Simulation summary

We ran HSE06 on r2SCAN geometries on gold replacing silicon at the Shockley partial of 90° character in Si [Fd-3m] (Burgers vector 1/6⟨112⟩, line along ⟨110⟩, glide plane (111), core structure: glide set, with the double-period reconstruction, one defect per 15.4 Å of line) (remark: the same calculation in r2SCAN missed its lab check; may be wrong, to judge by measurements) and found that its binding energy to the dislocation (positive = attractive) for a mid-gap Fermi level, charge state -1 at the core and 0 in the bulk is 1.46 eV.